DFT results

compound & system & functional & remark & binding energy (positive if bound) relative to 3 free H atoms (Fermi level at the CBM of amorphous InGaZnO4) [eV] \\
\hline
vacant Ga site holding 3 added H near the interface between amorphous Al2O3 and the amorphous InGaZnO4 beneath it & 0.4 Å into the amorphous InGaZnO4 from interface 1 & r²SCAN & one site in one model; not checked against measurements & 11.86 \\